Simulation summary

We ran r2SCAN+rVV10 on α-PbO2-type TiO2 with 1 Y and 1 P both substituting for Ti per 8 formula units (most stable configuration found, fully relaxed cell, C2 symmetry) (remark: not checked against measurements; the α-PbO2-type cell is partly reconstructed; the α-PbO2-type cell's phonons weren't tested) and found that its average length of the bonds to titanium is 1.924 Å, its Ti-site ECoN is 5, its average length of the bonds to yttrium is 2.295 Å, its Y-site ECoN is 7, its average length of the bonds to phosphorus is 1.551 Å and its P-site ECoN is 4. We ran r2SCAN+rVV10 on anatase TiO2 ((001) film clamped to the lattice of SrVO3, space group I41/amd) (remark: not checked against measurements) and found that its average length of the bonds to titanium is 1.953 Å, its minimum bond length around Ti is 1.945 Å, its Ti-site ECoN is 6, its largest titanium shift from the ideal position is 0.00 Å and its largest oxygen shift from the ideal position is 0.02 Å. We ran r2SCAN+rVV10 on rutile TiO2 with 1 Si for Ti in 8 formula units ((110) film at 0% biaxial strain, space group C2/m) (remark: not checked against measurements; for one orientation of the dopants) and found that its average length of the bonds to titanium is 1.944 Å, its minimum bond length around Ti is 1.873 Å, its Ti-site ECoN is 5.8, its largest titanium shift from the ideal position is 0.15 Å, its average length of the bonds to silicon is 1.807 Å and its minimum bond length around Si is 1.780 Å. When the α-PbO2 phase of TiO2 with 4 tellurium in place of titanium per 8 formula units (one special quasirandom structure, stress-free, space group P1) is calculated with r2SCAN+rVV10 (remark: not checked against measurements; functionals give different forms of the α-PbO2-type cell; the α-PbO2-type cell's phonons weren't tested), the average length of the bonds to titanium is 1.908 Å, the Ti-site ECoN is 4.8, the average length of the bonds to tellurium is 1.977 Å and the Te-site ECoN is 3.7. We ran r2SCAN+rVV10 on a rutile cell of 16 TiO2 formula units with 1 Ti replaced with Al and 1 Li inserted interstitially (most stable of the configurations tested, unstressed, monoclinic Cm) (remark: not checked against measurements; the rutile cell can't hold a distortion that may lower it) and found that its average length of the bonds to titanium is 1.945 Å, its minimum bond length around Ti is 1.810 Å, its Ti-site ECoN is 5.7, its largest titanium shift from the ideal position is 0.28 Å, its average length of the bonds to aluminum is 1.912 Å and its minimum bond length around Al is 1.904 Å. We ran r2SCAN+rVV10 on Lu/Ta co-substituted anatase TiO2 with 1 Lu and 1 Ta on the Ti sublattice per 8 f.u. (most stable configuration found, fully relaxed cell, P2 symmetry) (remark: not checked against measurements; its symmetry isn't settled) and found that its average length of the bonds to titanium is 1.955 Å, its minimum bond length around Ti is 1.862 Å, its Ti-site ECoN is 5.9, its largest titanium shift from the ideal position is 0.15 Å, its average length of the bonds to lutetium is 2.119 Å and its minimum bond length around Lu is 2.082 Å. We ran r2SCAN+rVV10 on rutile TiO2 (pseudomorphic (111) layer, biaxial strain ε∥ = +3%, Cc) (remark: not checked against measurements) and found that its average length of the bonds to titanium is 1.958 Å, its minimum bond length around Ti is 1.852 Å, its Ti-site ECoN is 5.6, its largest titanium shift from the ideal position is 0.16 Å and its largest oxygen shift from the ideal position is 0.03 Å. We ran r2SCAN+rVV10 on TiO2 in the rutile structure with Si occupying 1 of the Ti sites in 16 formula units (stress-free, space group Fmmm) (remark: not checked against measurements) and found that its average length of the bonds to titanium is 1.950 Å, its minimum bond length around Ti is 1.884 Å, its Ti-site ECoN is 5.9, its largest titanium shift from the ideal position is 0.11 Å, its average length of the bonds to silicon is 1.810 Å and its minimum bond length around Si is 1.796 Å. When anatase TiO2 with 1 Ca for Ti and 2 Ta for Ti in 16 formula units (lowest arrangement found, stress-free, space group P1) is calculated with r2SCAN+rVV10 (remark: not checked against measurements), the average length of the bonds to titanium is 1.948 Å, the Ti-site ECoN is 5.8, the average length of the bonds to calcium is 2.180 Å, the Ca-site ECoN is 5.7, the average length of the bonds to tantalum is 1.962 Å and the Ta-site ECoN is 5.8. When rutile TiO2 with 1 Al for Ti and 1 Ta for Ti in 8 formula units (lowest arrangement found, (110) film clamped to the lattice of IrO2, space group Cm) is calculated with r2SCAN+rVV10 (remark: not checked against measurements; for one orientation of the dopants), the average length of the bonds to titanium is 1.947 Å, the minimum bond length around Ti is 1.823 Å, the Ti-site ECoN is 5.3, the largest titanium shift from the ideal position is 0.26 Å, the average length of the bonds to aluminum is 1.936 Å and the minimum bond length around Al is 1.889 Å. We ran r2SCAN+rVV10 on the 12-formula-unit anatase TiO2 cell containing 1 Mg_Ti and 1 oxygen vacancy (V_O) (most stable configuration found, fully relaxed cell, P1 symmetry) (remark: not checked against measurements) and found that its average length of the bonds to titanium is 1.926 Å, its Ti-site ECoN is 5.6, its average length of the bonds to magnesium is 1.987 Å and its Mg-site ECoN is 4.9. When Al/Mo co-substituted anatase TiO2 with 2 Al and 1 Mo on the Ti sublattice per 8 f.u. (most stable of the configurations tested, unstressed, monoclinic Cm) is calculated with r2SCAN+rVV10 (remark: not checked against measurements), the average length of the bonds to titanium is 1.937 Å, the minimum bond length around Ti is 1.835 Å, the Ti-site ECoN is 5.8, the largest titanium shift from the ideal position is 0.13 Å, the average length of the bonds to aluminum is 1.902 Å and the minimum bond length around Al is 1.855 Å. We ran r2SCAN+rVV10 on anatase TiO2:Y,F (1 Y replacing Ti, 1 F replacing O, 16-formula-unit cell) (unstressed, most stable arrangement identified, Pm space group) (remark: not checked against measurements) and found that its average length of the bonds to titanium is 1.942 Å, its Ti-site ECoN is 5.8, its average length of the bonds to yttrium is 2.194 Å and its Y-site ECoN is 5.8. When a (001) superlattice of rutile TiO2 and HfO2 (3 and 1 cation planes in turn, stress-free, space group Imma) is calculated with r2SCAN+rVV10 (remark: not checked against measurements), the average length of the bonds to titanium is 1.949 Å, the minimum bond length around Ti is 1.843 Å, the Ti-site ECoN is 5.7, the largest titanium shift from the ideal position is 0.19 Å, the average length of the bonds to hafnium is 2.066 Å and the minimum bond length around Hf is 2.061 Å. We ran r2SCAN+rVV10 on brookite TiO2 with 2 Sr for Ti and 2 O vacancies in 8 formula units (most stable configuration found, fully relaxed cell, P21 symmetry) (remark: not checked against measurements; the brookite cell is probably only metastable; the brookite cell is partly reconstructed; the brookite cell's phonons weren't tested) and found that its average length of the bonds to titanium is 1.917 Å, its Ti-site ECoN is 5.2, its average length of the bonds to strontium is 2.444 Å and its Sr-site ECoN is 4.8. When rutile TiO2 ((111) film clamped to the lattice of RuO2, space group C2/m) is calculated with r2SCAN+rVV10 (remark: not checked against measurements), the average length of the bonds to titanium is 1.942 Å, the minimum bond length around Ti is 1.857 Å, the Ti-site ECoN is 5.9, the largest titanium shift from the ideal position is 0.14 Å and the largest oxygen shift from the ideal position is 0.02 Å. When TiO2:Sc,Mo (rutile, 2 Sc_Ti + 1 Mo_Ti in 8 f.u.) (stress-free Imm2 phase, lowest-energy configuration sampled) is calculated with r2SCAN+rVV10 (remark: not checked against measurements), the average length of the bonds to titanium is 1.927 Å, the minimum bond length around Ti is 1.803 Å, the Ti-site ECoN is 5.3, the largest titanium shift from the ideal position is 0.28 Å, the average length of the bonds to molybdenum is 1.835 Å and the minimum bond length around Mo is 1.768 Å. We ran r2SCAN+rVV10 on aluminum-doped TiO2 anatase (4 Al in place of titanium and 2 vacant oxygen sites in 12 formula units) (lowest-energy arrangement identified, zero stress, space group C2/c) (remark: not checked against measurements) and found that its average length of the bonds to titanium is 1.906 Å, its minimum bond length around Ti is 1.776 Å, its Ti-site ECoN is 5.2, its largest titanium shift from the ideal position is 0.45 Å, its average length of the bonds to aluminum is 1.833 Å and its minimum bond length around Al is 1.778 Å. We ran r2SCAN+rVV10 on α-PbO2-type TiO2 with 1 Be and 2 Ta both substituting for Ti per 16 formula units (most stable configuration found, fully relaxed cell, P1 symmetry) (remark: not checked against measurements; the α-PbO2-type cell is partly reconstructed; the α-PbO2-type cell's phonons weren't tested) and found that its average length of the bonds to titanium is 1.937 Å, its Ti-site ECoN is 5.4, its average length of the bonds to beryllium is 1.651 Å, its Be-site ECoN is 3.7, its average length of the bonds to tantalum is 1.968 Å and its Ta-site ECoN is 5.7. When α-PbO2-type TiO2 with 1 In for Ti and 1 Ta for Ti in 8 formula units (lowest arrangement found, stress-free, space group C2) is calculated with r2SCAN+rVV10 (remark: not checked against measurements; the α-PbO2-type cell's phonons weren't tested), the average length of the bonds to titanium is 1.937 Å, the Ti-site ECoN is 5.4, the average length of the bonds to tantalum is 1.983 Å, the Ta-site ECoN is 5.7, the average length of the bonds to indium is 2.131 Å and the In-site ECoN is 5.9. We ran r2SCAN+rVV10 on α-PbO2-type TiO2 with 1 Y for Ti and 1 Ta for Ti in 8 formula units (lowest arrangement found, stress-free, space group C2) (remark: not checked against measurements; the α-PbO2-type cell is partly reconstructed; the α-PbO2-type cell's phonons weren't tested) and found that its average length of the bonds to titanium is 1.940 Å, its Ti-site ECoN is 5.6, its average length of the bonds to tantalum is 2.078 Å, its Ta-site ECoN is 6.8, its average length of the bonds to yttrium is 2.287 Å and its Y-site ECoN is 7. When TiO2 in the rutile structure with Sn occupying 1 of the Ti sites in 8 formula units (film orientation: (110), biaxial strain: 0%, SG: C2/m) is calculated with r2SCAN+rVV10 (remark: not checked against measurements), the average length of the bonds to titanium is 1.955 Å, the minimum bond length around Ti is 1.901 Å, the Ti-site ECoN is 5.9, the largest titanium shift from the ideal position is 0.10 Å, the average length of the bonds to tin is 2.042 Å and the minimum bond length around Sn is 2.031 Å. When an anatase cell of 16 TiO2 units with strontium replacing 1 of the titanium atoms and 2 H in the interstices (most stable configuration found, fully relaxed cell, C2 symmetry) is calculated with r2SCAN+rVV10 (remark: not checked against measurements), the average length of the bonds to titanium is 1.940 Å, the Ti-site ECoN is 5.7, the average length of the bonds to strontium is 2.388 Å, the Sr-site ECoN is 6, the average length of the bonds to hydrogen is 0.970 Å and the H-site ECoN is 1. When α-PbO2-type TiO2 with 1 Be and 2 Ta both substituting for Ti per 8 formula units (most stable configuration found, fully relaxed cell, P1 symmetry) is calculated with r2SCAN+rVV10 (remark: not checked against measurements; the α-PbO2-type cell is partly reconstructed; the α-PbO2-type cell's phonons weren't tested), the average length of the bonds to titanium is 1.933 Å, the Ti-site ECoN is 5.3, the average length of the bonds to beryllium is 1.652 Å, the Be-site ECoN is 3.7, the average length of the bonds to tantalum is 1.969 Å and the Ta-site ECoN is 5.7.